First-principles data

Calculations on GaAlN₂ in Pmc2₁, No. 26 (wavelength: 193, thickness: 2000, diameter: 80, bias: 5, gap: HSE06, bands: semilocal) with a photodiode's simulation (drift-diffusion, with HSE06's gap and AMSET on r2SCAN's bands) yield a photodetector bandwidth of 14.08 GHz, a quantum efficiency η at λ = 193 nm of 100 %, a η × f_3dB of 14.08 GHz and a saturation photocurrent density of 1514.2 A/cm².

Calculations on cubic spinel Zn₂GeO₄ (wavelength: 266, thickness: 1200, diameter: 40, bias: 3, gap: HSE06, bands: semilocal) with a photodiode's simulation (drift-diffusion, with HSE06's gap and AMSET on r2SCAN's bands) yield a photodetector bandwidth of 17.14 GHz, a quantum efficiency η at λ = 266 nm of 100 %, a η × f_3dB of 17.14 GHz and a saturation photocurrent density of 2444.6 A/cm².

Calculations on BaInP2N5 in P212121 (wavelength: 248, thickness: 2000, diameter: 50, bias: 3, gap: HSE06, bands: semilocal) with a photodiode's simulation (drift-diffusion, with HSE06's gap and AMSET on r2SCAN's bands) yield a photodetector bandwidth of 2.08 GHz, a quantum efficiency η at λ = 248 nm of 100 %, a η × f_3dB of 2.08 GHz and a saturation photocurrent density of 164.3 A/cm².

Calculations on Pd₃P₂Se₆S₂ in P-3m1, No. 164 with a photodiode's simulation (drift-diffusion, with HSE06's gap and AMSET on r2SCAN's bands) (remark: for evenly absorbed light, since the calculation absorbs none) yield a photodetector bandwidth of 13.09 GHz and a saturation photocurrent density of 2462.0 A/cm².

Calculations on Li₁₀Au₃Zn₄GaAl₂As₁₀ in C2, No. 5 with a photodiode's simulation (drift-diffusion, with HSE06's gap and AMSET on r2SCAN's bands) yield a photodetector bandwidth of 22.05 GHz, a η × f_3dB of 22.05 GHz, a saturation photocurrent density of 2640.8 A/cm² and a quantum efficiency η at λ = 780 nm of 100 %.

Calculations on Tl₄Ge₈S₃ in P-3m1, No. 164 (wavelength: 850, thickness: 1500, diameter: 20, bias: 2, gap: HSE06, bands: hse06) with a photodiode's simulation (drift-diffusion, with HSE06's gap and carriers and r2SCAN+rVV10's spectrum) yield a photodetector bandwidth of 11.99 GHz, a quantum efficiency η at λ = 850 nm of 98 %, a η × f_3dB of 11.76 GHz and a saturation photocurrent density of 1402.8 A/cm².

With a photodiode's simulation (drift-diffusion, with HSE06's gap and AMSET on r2SCAN's bands), we obtain for SiS₂ in Pna2₁, No. 33 (wavelength: 248, thickness: 2000, diameter: 50, bias: 3, gap: HSE06, bands: semilocal) a photodetector bandwidth of 1.54 GHz, a quantum efficiency η at λ = 248 nm of 100 %, a η × f_3dB of 1.54 GHz and a saturation photocurrent density of 75.5 A/cm².

Calculations on Bi₂GeO₅ in Cmc2₁, No. 36 (wavelength: 355, thickness: 2000, diameter: 80, bias: 5, gap: HSE06, bands: semilocal, shift: -0.45) with a photodiode's simulation (drift-diffusion from r2SCAN and HSE06, with an input set by hand) (remark: with an input set by hand) yield a photodetector bandwidth of 0.93 GHz, a quantum efficiency η at λ = 355 nm of 98 %, a η × f_3dB of 0.91 GHz and a saturation photocurrent density of 351.0 A/cm².

With a photodiode's simulation (drift-diffusion, with HSE06's gap and AMSET on r2SCAN's bands), we obtain for KBeAs in P6₃/mmc, No. 194 (wavelength: 630, thickness: 600, diameter: 10, bias: 0.5, gap: HSE06, bands: semilocal) a photodetector bandwidth of 12.40 GHz, a quantum efficiency η at λ = 630 nm of 30 %, a η × f_3dB of 3.71 GHz and a saturation photocurrent density of 2589.8 A/cm².

With a photodiode's simulation (drift-diffusion, with HSE06's gap and AMSET on r2SCAN's bands), we obtain for cristobalite-like GeSe₂ in I-42d, No. 122 a photodetector bandwidth of 15.88 GHz, a η × f_3dB of 1.43 GHz, a saturation photocurrent density of 4019.0 A/cm² and a quantum efficiency η at λ = 470 nm of 9 %.

With a photodiode's simulation (drift-diffusion, with HSE06's gap and AMSET on r2SCAN's bands), we obtain for HgCd₃Ga₄As₄S₄ in Pm, No. 6 (wavelength: 530, thickness: 600, diameter: 10, bias: 0.5, gap: HSE06, bands: semilocal) a photodetector bandwidth of 64.70 GHz, a quantum efficiency η at λ = 530 nm of 96 %, a η × f_3dB of 62.14 GHz and a saturation photocurrent density of 9477.1 A/cm².

With a photodiode's simulation (drift-diffusion, with HSE06's gap and AMSET on r2SCAN's bands), we obtain for CdIn2S4 in Fd-3m (wavelength: 355, thickness: 2000, diameter: 50, bias: 3, gap: HSE06, bands: semilocal) a photodetector bandwidth of 10.87 GHz, a quantum efficiency η at λ = 355 nm of 100 %, a η × f_3dB of 10.87 GHz and a saturation photocurrent density of 650.3 A/cm².